Simulation summary

With r2SCAN with HSE06 band edges, we obtain for a Cr-on-Li substitution in ferroelectric LiNbO3 [R3c] (in the growth that favours it most, with chemical potentials relative to the elements of -0.8 eV for Cr and -2 eV for Li) (remark: not checked against measurements) an energy of formation for net charge +4 with the electron chemical potential at the VBM of -11.05 eV, an energy of formation for net charge +3 with the electron chemical potential at the VBM of -9.60 eV, an energy of formation for net charge +2 with the electron chemical potential at the VBM of -7.72 eV and a ΔH_f (E_F = E_VBM + E_g/2) of -2.69 eV.

With PBEsol, we obtain for the Σ61 (954)[-111] symmetric tilt grain boundary in bcc Mo (remark: the same calculation in r2SCAN missed its lab check) an E_GB of 1.459 J/m^2.